Simulation summary

DFT (r2SCAN) predicts that monoclinic Bi2W3O10(TeO3)2 (C2/c) (600 K) has a lattice thermal conductivity within one 100 nm grain (a) of 1.0 W/(m K), a lattice thermal conductivity within one 100 nm grain (b) of 1.1 W/(m K) and a lattice thermal conductivity within one 100 nm grain (c) of 0.95 W/(m K).